Computed values

With DD-PBE0 on HSE06 geometries, we obtain for a defect pair of a magnesium-for-aluminum substitution and a carbon-for-nitrogen substitution (MgAl–CN) in aluminum nitride (charge +1, spin 1/2, about C1 symmetry, nucleus: N with 4 Al at 1.85 to 1.90 Å, 3.09 Å from the atom with the most spin) (remark: this charge is never the stable one) an isotropic ¹⁴N hyperfine coupling a of 7.18 MHz, an axial ¹⁴N hyperfine coupling b (A∥ = a + 2b) of 2.25 MHz, a quadrupole coupling eQVzz/h of ¹⁴N of -0.33 MHz and a net spin on the atom (in its Voronoi cell) of 0.041 electrons.